Relaxed structures from a DFT study of Zn on Hf's site near the interface of amorphous HfO2 on amorphous InGa3Zn2O8

They can include metastable forms and reference structures, such as a clean host or a free molecule. Learned potentials proposed many of the starting structures, and made any amorphous part.

A periodic cell (Ga30Hf39In10O160Zn21, charge -1, net moment 1 μB), relaxed in r2SCAN:
260
Lattice="11 0 0 0 11 0 0 0 25.96" pbc="T T T"
O 6.223 8.431 0.037
Ga 0.836 4.853 0.173
O 0.616 1.347 0.387
Ga 1.793 9.369 0.559
O 4.282 10.992 0.673
O 4.484 5.75 0.756
O 0.472 8.1 0.843
O 10.248 5.841 0.945
O 3.422 8.46 0.938
Zn 4.762 1.895 0.967
In 9.727 2.443 1.086
O 7.688 9.978 1.316
Zn 7.271 0.863 1.703
O 1.807 5.525 1.664
O 7.161 5.862 1.687
Zn 7.058 7.976 1.787
In 9.784 9.816 1.81
O 1.046 10.384 1.948
Ga 1.401 1.304 2.132
O 6.197 2.625 2.142
Zn 5.685 4.584 2.062
Ga 4.503 9.768 2.101
O 3.153 2.045 2.175
Ga 0.49 6.784 2.263
O 9.009 7.794 2.326
O 0.581 3.045 2.383
O 9.341 0.863 2.466
Ga 8.871 5.614 2.51
In 3.458 6.778 2.485
O 8.883 3.726 2.552
Zn 2.614 3.862 2.684
O 5.228 8.075 2.904
O 5.774 0.056 2.997
O 1.692 7.851 3.173
O 4.229 4.905 3.385
O 3.342 10.175 3.477
Zn 7.534 2.863 3.615
O 10.562 5.809 3.555
Zn 4.056 1.021 3.689
Ga 1.507 9.663 3.737
Ga 0.151 4.082 3.883
O 10.329 9.643 3.973
O 1.179 0.767 4.072
O 8.123 6.071 4.252
In 10.091 0.8 4.497
In 9.085 7.94 4.477
Ga 6.751 10.628 4.473
O 1.885 4.294 4.554
O 7.123 8.867 4.703
Ga 5.476 7.849 4.771
O 8.021 0.967 4.924
O 3.479 6.911 4.896
O 10.246 2.968 5.033
O 6.606 3.548 5.106
Ga 3.451 5.06 5.166
O 3.695 1.947 5.277
Ga 7.229 5.184 5.543
O 1.687 9.358 5.613
O 5.883 6.393 5.788
O 5.896 0.202 6.004
In 1.932 1.175 6.031
Zn 5.064 2.899 6.17
Ga 2.807 8.043 6.167
O 9.891 7.838 6.381
O 4.622 8.663 6.4
O 10.828 0.306 6.549
Zn 0.058 9.314 6.679
Ga 7.472 1.101 6.756
Ga 10.494 3.393 6.801
O 4.028 4.503 6.841
O 8.056 5.162 7.205
Ga 4.786 10.347 7.155
O 1.082 2.595 7.327
O 10.628 5.13 7.292
O 3.089 0.01 7.441
O 9.118 2.303 7.542
Zn 5.77 7.132 7.546
O 6.32 2.305 7.566
Ga 9.184 6.627 7.58
O 2.113 7.441 7.758
O 8.331 10.757 7.765
O 7.557 7.7 8.021
Ga 9.943 0.628 8.198
Zn 0.995 5.894 8.283
In 7.749 3.608 8.627
Ga 4.222 4.671 8.749
O 0.439 9.798 8.659
O 5.817 10.392 8.681
Ga 7.512 9.358 8.81
Ga 2.228 10.325 8.929
Zn 1.789 2.641 9.034
O 4.605 6.657 9
Zn 5.464 1.615 9.196
O 3.803 2.86 9.183
O 10.274 6.898 9.183
O 6.049 4.635 9.349
Ga 2.918 7.382 9.516
O 2.417 5.442 9.616
O 3.49 9.187 9.636
O 1.964 0.768 9.989
O 9.942 1.006 10.028
O 7.21 2.021 10.05
Ga 10.759 8.67 10.009
O 8.984 9.339 10.07
O 8.963 4.115 10.361
O 6.447 8.692 10.431
Ga 9.61 5.831 10.623
In 6.255 6.396 10.554
O 1.383 7.818 10.627
Ga 4.989 9.895 10.561
O 4.872 0.735 10.792
O 1.218 3.131 10.793
Ga 8.338 0.895 10.993
O 8.229 6.879 11.08
Zn 0.508 0.416 11.161
In 3.3 2.009 11.257
Ga 1.891 4.813 11.439
Zn 7.239 3.416 11.509
Ga 7.982 8.781 11.605
O 10.997 5.298 11.687
O 3.584 4.024 11.782
O 0.065 9.57 11.842
In 10.291 3.146 12.034
O 4.724 6.87 11.982
O 6.442 4.879 12.204
O 7.758 10.628 12.173
O 4.749 9.605 12.397
O 8.279 2.099 12.484
Ga 1.137 8.013 12.513
Ga 4.718 5.115 12.676
O 10.913 1.267 12.8
O 2.755 0.871 12.903
O 2.071 6.259 12.859
Zn 5.679 8.105 13.194
O 7.578 8.146 13.282
O 1.197 3.644 13.387
O 10.592 7.394 13.421
Zn 10.277 10.383 13.437
Zn 3.468 10.192 13.636
O 9.624 4.216 13.785
Hf 0.218 5.481 13.892
O 2.186 8.609 13.996
Hf 7.361 0.903 14.102
Hf 1.522 1.849 14.139
O 4.372 5.24 14.451
Zn 8.917 7.45 14.527
O 5.723 2.151 14.621
Hf 3.212 6.861 14.718
O 8.861 10.698 14.716
O 4.899 8.032 14.95
O 0.497 10.742 14.992
O 8.448 2.141 15.347
Zn 5.619 4.005 15.303
O 6.082 10.682 15.257
O 1.636 5.672 15.374
O 2.975 2.467 15.471
O 3.279 10.652 15.513
O 10.016 5.956 15.613
O 7.221 5.128 15.686
O 0.414 2.095 15.815
Hf 8.928 4.156 15.773
Hf 4.597 1.109 16.028
Hf 9.897 0.83 16.105
O 7.944 8.005 16.083
Hf 1.574 9.456 16.132
Hf 6.137 8.905 16.431
O 2.725 7.691 16.582
O 10.994 8.102 16.692
O 10.914 4.103 17.023
Hf 1.798 2.997 17.14
Hf 0.631 6.18 17.076
O 5.342 4.029 17.225
O 5.475 7.195 17.534
O 10.102 10.365 17.486
O 5.886 1.212 17.588
Hf 9.106 8.485 17.718
O 8.402 4.243 17.755
Hf 6.751 5.552 17.803
O 9.475 1.794 17.888
O 3.451 1.884 17.872
O 7.474 9.715 17.901
O 2.11 10.109 17.872
O 2.14 4.839 18.005
O 4.928 9.686 17.974
Hf 3.684 8.052 18.429
O 1.014 1.813 18.587
O 8.223 6.84 18.644
Hf 5.221 2.828 18.827
Hf 10.032 3.622 18.868
O 10.732 5.755 18.908
O 1.651 7.503 18.984
Hf 6.362 10.94 19.203
Hf 10.027 0.386 19.252
Hf 2.631 0.51 19.291
O 10.12 8.442 19.53
O 6.149 4.69 19.574
O 3.846 6.418 19.655
O 6.881 2.058 19.791
Hf 1.761 5.61 19.916
O 4.574 0.926 19.99
O 3.217 9.4 20.087
O 8.317 10.794 20.118
O 0.748 10.776 20.166
O 0.714 3.902 20.334
O 8.883 4.521 20.301
O 9.845 2.059 20.436
O 4.11 3.454 20.446
Hf 9.428 6.517 20.42
Hf 0.958 8.764 20.492
O 6.094 9.757 20.926
O 2.327 1.575 21.139
Hf 7.521 3.318 21.218
Hf 4.721 5.323 21.203
O 0.379 6.797 21.263
O 8.014 7.7 21.313
Hf 0.528 2.28 21.501
O 2.637 5.62 21.749
Hf 8.051 9.645 21.803
Hf 4.332 9.056 21.858
O 10.213 9.482 21.926
Hf 4.162 2.011 21.998
O 5.253 7.197 22.017
O 6.599 4.926 22.068
O 2.244 8.457 22.161
O 6.174 2.159 22.488
O 9.109 5.77 22.513
O 4.202 10.968 22.531
O 8.649 2.831 22.872
O 4.193 3.978 22.914
Hf 7.208 6.708 22.96
O 0.459 3.465 23.112
Hf 1.596 6.777 23.071
O 0.396 0.934 23.234
O 7.12 8.747 23.483
O 8.624 10.782 23.491
Hf 10.614 10.159 23.724
Hf 9.649 4.347 23.805
O 3.145 1.718 24.026
O 0.295 8.218 23.969
O 4.237 8.927 24.024
Hf 7.085 2.224 24.366
O 3.057 6.368 24.423
O 0.271 5.797 24.505
O 5.75 5.985 24.484
Hf 3.909 10.867 24.563
O 6.052 0.336 24.691
Hf 1.246 2.173 24.659
Hf 4.11 4.494 24.79
O 8.39 6.717 24.776
O 8.011 3.97 24.998
O 1.914 10.31 24.968
Hf 7.463 9.965 25.146
O 5.41 3.025 25.397
Hf 10.156 7.366 25.392
Hf 4.593 7.467 25.366
O 10.642 3.5 25.506
O 2.3 3.824 25.475
O 9.574 9.441 25.5
Zn 7.19 5.501 25.788
O 8.184 1.331 25.883

A periodic cell (Ga30Hf39In10O160Zn21, charge -1, net moment 1 μB), relaxed in r2SCAN:
260
Lattice="11 0 0 0 11 0 0 0 25.96" pbc="T T T"
O 6.265 8.374 0.013
Ga 0.857 4.847 0.176
O 0.636 1.338 0.388
Ga 1.805 9.36 0.552
O 4.511 5.74 0.727
O 4.275 10.984 0.668
O 0.499 8.079 0.829
O 10.261 5.835 0.944
O 3.438 8.45 0.909
Zn 4.764 1.884 0.986
In 9.75 2.431 1.107
O 7.683 9.96 1.312
Zn 7.28 0.849 1.708
O 1.823 5.509 1.663
O 7.174 5.855 1.699
Zn 7.067 7.966 1.791
In 9.78 9.805 1.821
O 1.047 10.367 1.945
Ga 1.409 1.288 2.14
O 6.215 2.614 2.138
Zn 5.705 4.567 2.067
Ga 4.498 9.767 2.095
O 3.16 2.027 2.186
Ga 0.502 6.773 2.26
O 9.018 7.781 2.333
O 0.591 3.029 2.397
O 9.342 0.848 2.479
Ga 8.888 5.604 2.521
In 3.467 6.762 2.458
O 8.892 3.717 2.556
Zn 2.625 3.844 2.697
O 5.227 8.073 2.867
O 5.771 0.052 2.989
O 1.709 7.846 3.152
O 4.239 4.901 3.369
O 3.343 10.159 3.482
Zn 7.546 2.857 3.623
O 10.585 5.797 3.554
Zn 4.057 1.004 3.712
Ga 1.503 9.65 3.738
Ga 0.165 4.071 3.898
O 10.317 9.629 3.976
O 1.179 0.75 4.074
O 8.163 6.046 4.274
In 10.091 0.787 4.514
In 9.068 7.938 4.491
Ga 6.748 10.638 4.473
O 1.902 4.285 4.559
Ga 5.448 7.866 4.727
O 7.106 8.871 4.686
O 8.024 0.962 4.939
O 3.478 6.901 4.88
O 10.246 2.963 5.041
O 6.589 3.555 5.085
Ga 3.475 5.049 5.166
O 3.686 1.962 5.276
Ga 7.222 5.177 5.547
O 1.635 9.309 5.599
O 5.898 6.419 5.731
O 5.875 0.219 5.985
In 1.916 1.211 6.035
Ga 2.774 8.018 6.15
Zn 5.066 2.89 6.184
O 9.771 7.876 6.442
O 4.591 8.675 6.357
O 10.829 0.307 6.555
Zn 0.035 9.297 6.704
Ga 7.466 1.081 6.778
Ga 10.463 3.391 6.816
O 4.074 4.52 6.838
Ga 4.761 10.357 7.138
O 7.976 5.168 7.248
O 1.07 2.63 7.321
O 10.565 5.138 7.301
Zn 5.695 7.204 7.444
O 3.049 10.994 7.409
O 6.328 2.31 7.565
O 9.108 2.294 7.565
Ga 9.132 6.613 7.626
O 2.051 7.432 7.731
O 8.337 10.731 7.778
Ga 9.947 0.612 8.216
O 7.45 7.638 8.202
Zn 0.939 5.88 8.312
O 5.811 10.391 8.627
In 7.717 3.595 8.666
O 0.407 9.812 8.669
Ga 4.21 4.66 8.781
O 4.561 6.65 8.896
Ga 7.471 9.39 8.866
Ga 2.213 10.326 8.923
Zn 1.784 2.648 9.033
O 3.783 2.86 9.143
Zn 5.477 1.546 9.183
O 10.223 6.902 9.213
O 6.026 4.614 9.526
Ga 2.873 7.383 9.478
O 2.387 5.459 9.61
O 3.489 9.172 9.581
O 1.965 0.771 9.982
O 9.938 0.99 10.043
Ga 10.734 8.693 10.043
O 7.213 2.019 10.064
O 8.954 9.321 10.14
In 6.299 6.589 10.269
O 8.899 4.148 10.407
O 6.435 8.793 10.479
O 1.363 7.846 10.62
Ga 9.566 5.861 10.676
Ga 4.899 9.887 10.679
O 4.851 0.712 10.776
O 1.152 3.14 10.767
Ga 8.331 0.896 11.014
Zn 0.52 0.443 11.174
In 3.333 2.006 11.233
O 8.158 6.85 11.179
Ga 1.871 4.799 11.444
Zn 7.215 3.429 11.524
O 3.57 4.028 11.698
O 10.989 5.322 11.681
Ga 7.95 8.789 11.707
O 4.995 6.682 11.881
O 0.086 9.604 11.865
In 10.276 3.14 12.012
O 7.704 10.656 12.21
O 4.569 9.402 12.399
O 8.361 2.082 12.489
Ga 1.147 8.042 12.524
Ga 4.758 5.037 12.621
O 10.958 1.281 12.829
O 2.104 6.31 12.84
O 2.792 0.921 12.923
O 6.338 4.229 12.893
Zn 5.669 8.024 13.205
O 1.269 3.711 13.33
O 10.579 7.411 13.4
O 7.581 8.207 13.398
Zn 10.309 10.392 13.466
Zn 3.484 10.209 13.648
O 9.692 4.206 13.787
Hf 0.233 5.523 13.866
Hf 7.385 0.882 14.095
Hf 1.547 1.93 14.104
O 2.135 8.611 14.067
O 4.341 5.242 14.42
Zn 8.853 7.37 14.56
O 5.742 2.092 14.692
Hf 3.216 6.84 14.723
O 8.88 10.687 14.747
Zn 5.86 4.028 14.9
O 4.89 8.005 14.981
O 0.496 10.758 15.044
O 8.473 2.138 15.344
O 6.095 10.664 15.258
O 1.632 5.652 15.368
O 2.981 2.449 15.5
O 3.3 10.631 15.526
O 7.313 5.133 15.588
O 10.037 5.975 15.599
O 0.401 2.159 15.772
Hf 9.024 4.116 15.758
Hf 4.608 1.096 16.045
Hf 9.925 0.841 16.105
Hf 1.598 9.46 16.108
O 7.857 7.799 16.223
Hf 6.125 8.919 16.417
O 2.677 7.651 16.61
O 10.97 8.131 16.694
O 10.935 4.128 17.03
Hf 1.807 3.015 17.135
Hf 0.656 6.221 17.055
O 5.445 4.165 17.219
O 10.109 10.397 17.52
O 5.941 1.259 17.588
Hf 6.869 5.746 17.581
O 5.424 7.263 17.558
O 8.434 4.322 17.707
Hf 9.126 8.511 17.733
O 9.492 1.836 17.895
O 3.5 1.939 17.895
O 7.496 9.752 17.857
O 2.168 10.088 17.88
O 2.149 4.856 18.017
O 4.941 9.755 17.964
Hf 3.656 8.115 18.423
O 1.04 1.793 18.561
O 8.238 6.878 18.689
Hf 5.288 2.856 18.789
Hf 10.017 3.663 18.854
O 10.733 5.787 18.895
O 1.623 7.549 18.999
Hf 6.379 10.942 19.185
Hf 10.045 0.428 19.259
Hf 2.665 0.519 19.286
O 6.029 4.873 19.323
O 10.109 8.47 19.544
O 3.792 6.489 19.679
O 6.918 2.123 19.803
Hf 1.741 5.648 19.902
O 4.62 0.936 19.99
O 3.232 9.445 20.106
O 8.329 10.816 20.12
O 8.826 4.534 20.247
O 0.765 10.812 20.177
O 0.697 3.92 20.317
O 4.219 3.457 20.429
Hf 9.429 6.506 20.414
O 9.822 2.1 20.475
Hf 0.946 8.793 20.511
O 6.119 9.746 20.916
O 2.365 1.629 21.125
Hf 4.698 5.353 21.151
Hf 7.655 3.226 21.292
O 0.371 6.809 21.274
O 8.044 7.694 21.325
Hf 0.552 2.308 21.504
O 2.625 5.584 21.738
Hf 8.07 9.637 21.798
O 6.622 4.906 21.872
Hf 4.351 9.059 21.852
O 10.241 9.494 21.927
Hf 4.215 2.015 21.978
O 5.271 7.187 22.016
O 2.265 8.443 22.155
O 6.232 2.147 22.515
O 9.094 5.69 22.477
O 4.23 10.972 22.525
O 4.231 3.975 22.893
Hf 7.211 6.671 22.926
O 8.713 2.776 22.965
O 0.472 3.471 23.122
Hf 1.608 6.766 23.06
O 0.416 0.932 23.225
O 7.149 8.708 23.476
O 8.636 10.758 23.494
Hf 10.633 10.159 23.732
Hf 9.655 4.366 23.861
O 3.162 1.718 24.023
O 0.303 8.211 23.962
O 4.257 8.928 24.016
Hf 7.103 2.203 24.413
O 5.776 5.954 24.443
O 3.081 6.354 24.4
O 0.29 5.792 24.506
Hf 3.918 10.867 24.558
O 6.068 0.311 24.708
Hf 1.262 2.168 24.657
O 8.44 6.643 24.732
Hf 4.127 4.472 24.772
O 7.999 3.967 25.021
O 1.919 10.302 24.957
Hf 7.473 9.93 25.141
Hf 4.611 7.45 25.343
O 5.411 3.003 25.406
Hf 10.172 7.361 25.39
O 10.66 3.493 25.527
O 2.315 3.82 25.466
O 9.582 9.423 25.506
Zn 7.189 5.516 25.795
O 8.213 1.316 25.904

A periodic cell (Ga30Hf39In10O160Zn21, net moment 2 μB), relaxed in r2SCAN:
260
Lattice="11 0 0 0 11 0 0 0 25.96" pbc="T T T"
O 6.269 8.37 0.008
Ga 0.855 4.847 0.182
O 0.63 1.338 0.387
Ga 1.803 9.361 0.551
O 4.509 5.738 0.726
O 4.277 10.983 0.67
O 0.498 8.078 0.834
O 10.261 5.836 0.949
O 3.438 8.449 0.909
Zn 4.76 1.885 0.982
In 9.743 2.429 1.104
O 7.679 9.955 1.316
Zn 7.274 0.844 1.714
O 1.821 5.507 1.672
O 7.173 5.854 1.7
Zn 7.065 7.962 1.787
In 9.778 9.801 1.821
O 1.045 10.367 1.946
Ga 1.406 1.288 2.135
O 6.203 2.615 2.146
Zn 5.697 4.57 2.057
Ga 4.497 9.765 2.097
O 3.157 2.027 2.188
Ga 0.5 6.773 2.266
O 9.015 7.779 2.337
O 0.589 3.028 2.398
O 9.338 0.844 2.476
Ga 8.887 5.6 2.519
In 3.465 6.761 2.451
O 8.889 3.713 2.56
Zn 2.623 3.843 2.701
O 5.225 8.069 2.868
O 5.771 0.049 3
O 1.709 7.843 3.162
O 4.238 4.901 3.377
O 3.344 10.157 3.487
Zn 7.533 2.862 3.619
O 10.581 5.795 3.56
Zn 4.056 1.006 3.704
Ga 1.504 9.65 3.735
Ga 0.164 4.07 3.898
O 10.314 9.624 3.985
O 1.174 0.747 4.075
O 8.159 6.038 4.279
In 10.085 0.784 4.503
In 9.06 7.933 4.489
Ga 6.744 10.63 4.484
O 1.9 4.276 4.573
Ga 5.444 7.855 4.725
O 7.097 8.863 4.705
O 8.021 0.954 4.944
O 3.48 6.902 4.887
O 10.248 2.955 5.041
O 6.613 3.527 5.126
Ga 3.472 5.05 5.17
O 3.691 1.947 5.282
Ga 7.22 5.171 5.55
O 1.637 9.321 5.606
O 5.886 6.403 5.732
O 5.885 0.213 6.009
In 1.91 1.207 6.024
Ga 2.771 8.022 6.145
Zn 5.059 2.887 6.187
O 9.759 7.874 6.448
O 4.589 8.673 6.375
O 10.811 0.304 6.558
Zn 0.02 9.3 6.681
Ga 7.465 1.103 6.772
Ga 10.46 3.378 6.811
O 4.064 4.511 6.855
Ga 4.752 10.362 7.142
O 1.065 2.614 7.33
O 10.556 5.123 7.307
O 7.964 5.172 7.261
O 3.046 0.005 7.417
Zn 5.682 7.198 7.437
O 6.308 2.304 7.595
O 9.089 2.293 7.563
Ga 9.136 6.601 7.624
O 2.052 7.418 7.726
O 8.309 10.74 7.792
Ga 9.933 0.607 8.211
O 7.434 7.63 8.214
Zn 0.95 5.86 8.287
In 7.712 3.598 8.668
O 0.404 9.799 8.663
O 5.773 10.399 8.672
Ga 4.21 4.653 8.791
O 4.567 6.651 8.914
Ga 7.48 9.386 8.858
Ga 2.2 10.317 8.911
Zn 1.792 2.615 9.03
Zn 5.465 1.57 9.213
O 3.804 2.833 9.168
O 10.222 6.886 9.214
Ga 2.868 7.371 9.465
O 6.025 4.61 9.551
O 2.398 5.437 9.595
O 3.474 9.164 9.586
O 1.974 0.751 9.993
O 9.932 0.995 10.036
Ga 10.742 8.67 10.025
O 7.191 2.019 10.083
O 8.967 9.31 10.119
In 6.32 6.594 10.25
O 8.892 4.139 10.418
O 6.453 8.788 10.481
O 1.365 7.822 10.615
Ga 4.923 9.891 10.587
Ga 9.577 5.85 10.68
O 4.864 0.717 10.819
O 1.205 3.121 10.777
Ga 8.334 0.9 11.017
Zn 0.508 0.413 11.156
O 8.17 6.845 11.192
In 3.306 2.014 11.262
Ga 1.888 4.802 11.437
Zn 7.238 3.458 11.539
O 3.596 4.048 11.696
O 0.003 5.293 11.671
Ga 7.986 8.789 11.688
O 5.041 6.713 11.908
O 0.073 9.582 11.857
In 10.3 3.129 12.021
O 7.737 10.644 12.21
O 4.619 9.457 12.371
O 8.354 2.086 12.489
Ga 1.137 8.028 12.516
Ga 4.759 5.056 12.647
O 10.959 1.264 12.807
O 2.112 6.298 12.835
O 2.802 0.897 12.935
O 6.345 4.251 12.907
Zn 5.692 8.056 13.188
O 1.266 3.678 13.339
O 10.577 7.385 13.387
O 7.594 8.207 13.386
Zn 10.307 10.393 13.463
Zn 3.47 10.189 13.647
O 9.691 4.2 13.781
Hf 0.243 5.502 13.868
O 2.147 8.617 14.033
Hf 7.385 0.889 14.105
Hf 1.535 1.889 14.125
O 4.346 5.259 14.437
Zn 8.873 7.367 14.576
O 5.739 2.105 14.688
Hf 3.211 6.854 14.729
O 8.884 10.687 14.749
O 4.896 8.035 14.939
Zn 5.841 4.036 14.963
O 0.516 10.786 15.025
O 6.091 10.669 15.241
O 8.466 2.137 15.346
O 1.637 5.659 15.368
O 2.971 2.441 15.496
O 3.304 10.622 15.524
O 7.325 5.148 15.577
O 10.043 5.969 15.591
O 0.384 2.173 15.776
Hf 9.025 4.115 15.761
Hf 4.598 1.102 16.045
Hf 9.922 0.846 16.114
Hf 1.586 9.471 16.126
O 7.86 7.816 16.21
Hf 6.126 8.932 16.426
O 2.683 7.678 16.597
O 10.966 8.132 16.68
O 10.932 4.136 17.031
Hf 1.803 3.024 17.139
Hf 0.651 6.221 17.061
O 5.457 4.155 17.197
O 5.416 7.262 17.52
O 10.132 10.399 17.516
O 5.932 1.256 17.581
Hf 6.873 5.75 17.574
O 8.431 4.323 17.701
Hf 9.127 8.52 17.734
O 7.499 9.766 17.846
O 9.486 1.836 17.896
O 3.498 1.947 17.891
O 2.161 10.106 17.878
O 2.147 4.867 18.012
O 4.945 9.75 17.968
Hf 3.653 8.117 18.427
O 1.036 1.806 18.558
O 8.233 6.886 18.678
Hf 5.289 2.861 18.781
Hf 10.015 3.665 18.859
O 10.726 5.792 18.892
O 1.62 7.553 18.986
Hf 6.378 10.952 19.195
Hf 10.043 0.43 19.265
Hf 2.662 0.533 19.294
O 6.028 4.887 19.315
O 10.108 8.477 19.539
O 3.794 6.493 19.674
O 6.917 2.126 19.795
Hf 1.736 5.653 19.905
O 4.618 0.941 19.986
O 3.226 9.449 20.1
O 8.327 10.818 20.119
O 8.816 4.537 20.237
O 0.766 10.819 20.177
O 0.69 3.928 20.313
O 4.226 3.463 20.424
Hf 9.426 6.508 20.416
O 9.82 2.104 20.476
Hf 0.944 8.799 20.512
O 6.117 9.754 20.918
O 2.361 1.645 21.121
Hf 4.692 5.357 21.158
Hf 7.655 3.224 21.295
O 0.371 6.814 21.268
O 8.04 7.697 21.318
Hf 0.547 2.317 21.512
O 2.622 5.589 21.736
Hf 8.071 9.639 21.802
O 6.619 4.908 21.861
Hf 4.347 9.064 21.854
O 10.242 9.497 21.925
Hf 4.213 2.023 21.98
O 5.27 7.192 22.016
O 2.263 8.445 22.151
O 6.231 2.15 22.511
O 9.094 5.69 22.464
O 4.221 10.977 22.522
O 4.229 3.981 22.89
Hf 7.212 6.672 22.924
O 8.712 2.784 22.968
O 0.468 3.481 23.125
Hf 1.605 6.769 23.064
O 0.416 0.937 23.223
O 7.162 8.704 23.48
O 8.637 10.762 23.495
Hf 10.633 10.163 23.733
Hf 9.647 4.379 23.87
O 3.16 1.725 24.023
O 0.302 8.213 23.962
O 4.259 8.932 24.014
Hf 7.101 2.2 24.414
O 5.776 5.954 24.44
O 3.081 6.357 24.397
O 0.291 5.795 24.51
Hf 3.916 10.872 24.557
O 6.064 0.31 24.702
Hf 1.258 2.174 24.658
O 8.453 6.616 24.723
Hf 4.125 4.472 24.774
O 7.997 3.959 25.031
O 1.917 10.304 24.958
Hf 7.472 9.934 25.144
Hf 4.612 7.453 25.337
O 5.409 3.002 25.406
Hf 10.172 7.363 25.393
O 10.657 3.495 25.529
O 2.313 3.823 25.47
O 9.58 9.421 25.507
Zn 7.186 5.514 25.795
O 8.204 1.308 25.907
